Calculated properties

crystal; symmetry; method; cell volume per atom [Å^3/atom]
Ta-Al compound TaAl; Cmmm; DFT (PBEsol); 16